| Crystal | Space group | Case | Functional | Remark | Result |
|---|---|---|---|---|---|
| Au6AgIn2 | - | (100)-cut slab, approximately 9 Å thick, with Cu on the outermost In sites | HSE06 | - | electron work function 4.68 eV |
| tetragonal SrHfO3 | - | substitutional Mg on the Sr site (Mg(Sr)), site fraction 1/6 | PBEsol | doubtful: the cell's symmetry or starting geometry may have kept it from a lower structure | energy of substitution 2.80 eV |
| YRhPdIn | F-43m | (110) surface, 4.7 Å film | r2SCAN | - | electron work function 3.46 eV |
| AgInTe2 | I-42d | substitutional Lu on the In site (Lu(In)), site fraction 1/8 | r2SCAN | - | energy of substitution -1.79 eV |
| Cd6S2SeTe3 | P3m1 | neutral Te on the S site (Te(S)) (site 2 of 2), cell size N_atoms = 36 | HSE06 | - | theoretical widest band gap in the vicinity of the Fermi level 1.058 eV; theoretical E_LUMO − E_HOMO 1.058 eV |
| ZrTi3Ge3Si5 | P2 | substitutional In on the Ge site (In(Ge)) (next to 2 Ge, 3 Si, 3 Ti and 2 Zr), site fraction 1/9 | r2SCAN | - | energy of substitution 1.30 eV |
| Co2Pt2NiAl5 | Amm2 | - | r2SCAN | - | K_0 183 GPa |
| NbIr | Pmma | substitutional vanadium on the Nb site (site 2 of 2), site fraction 1/12 | vdW-DF-cx | - | D(E) averaged from about 0.4 eV below to about 0.4 eV above E_F 0.878 states/eV per atom |
| GdAu2Si2 | P4/nmm | neutral Si vacancy (V(Si)) (5-fold site), 30-atom supercell, elemental reference states | PET-OMat-S (machine-learned potential) | - | formation energy 1.21 eV |
| Sr2MgZn | P4/mmm | - | LDA | doubtful: it includes the strain energy of another functional's geometry | ΔE_f -0.10 eV atom⁻¹ |
| BaPd2Ge | P6_3/mmc | (11-20)-oriented surface, film thickness 6.6 Å | r2SCAN | - | theoretical band gap 0.00 eV |
| ZrFeSb | P6_3mc | (10-10)-oriented surface, film thickness 11.2 Å | PBEsol | - | electron work function 4.43 eV |
| LaRuSi2 | P21/m | (010) surface, 4.1 Å film | vdW-DF2 | doubtful | D(E) averaged from about 0.2 eV below to about 0.2 eV above E_F 0.634 states/eV per atom |
| Sr2Ru2As2N | C2/m | P substituting for As, 1 in 8 | rev-vdW-DF2 | - | D(E) averaged from about 0.4 eV below to about 0.4 eV above E_F 0.498 states/eV per atom |
| MoRh2Co | I4/mmm | (100)-oriented surface, film thickness 3.8 Å | LDA | - | theoretical band gap 0.00 eV |
| RbTlClBr | P4/mmm | neutral Rb vacancy (V(Rb)), cell size N_atoms = 32 | r2SCAN+rVV10 | - | theoretical widest band gap in the vicinity of the Fermi level 3.028 eV; theoretical E_LUMO − E_HOMO 0.000 eV |
| Mg3Zn8Ga | Cm | neutral Zn vacancy (V(Zn)) (site 4 of 6), 36-atom supercell, elemental reference states | r2SCAN | - | formation energy 0.33 eV |
| Ba5Sr4Mg | P4/mmm | (110)-oriented surface, film thickness 9.2 Å | HSE06 | - | theoretical band gap 0.00 eV |
| RbCl2 | I4/mmm | - | LDA | doubtful: it includes the strain energy of another functional's geometry | ΔE_f -1.48 eV atom⁻¹ |
| Mg3La3AuIn2 | P-62m | (10-10)-oriented surface, film thickness 19.9 Å | BLYP | doubtful: it includes the strain energy of another functional's geometry | E_surf 0.80 J/m2 |
| NbRhNi | Amm2 | (010)-oriented surface, film thickness 5.4 Å | HSE06 | - | theoretical band gap 0.00 eV |
| Ga3Al5As6Sb2 | Cm | Sn substituting for Sb (next to 3 Al and 1 Ga), 1 in 6 | HSE06 | doubtful | net μ_spin per cell 0.000 μB; largest local magnetic moment (spin contribution) 0.000 μB |
| In4AlP5 | I-4m2 | (100)-oriented surface, film thickness 8.2 Å | r2SCAN | - | conduction band minimum below the vacuum level 3.92 eV |
| NbNi3 | Pmmn | (001) surface, 13.5 Å film | r2SCAN | - | mean nearest-neighbor separation 2.476 Å; film thickness (nucleus to nucleus) 11.82 Å; shortest interatomic contact 2.425 Å |